Calculated properties

* Sr2GeO4 [P-3m1, #164]: HSE06 calculated minimum direct band gap 4.46 eV, calculated Eg^SOC 4.19 eV
* Ti4Tc3Pt [Pmmm, #47]: r2SCAN V/N 14.9 Å³/atom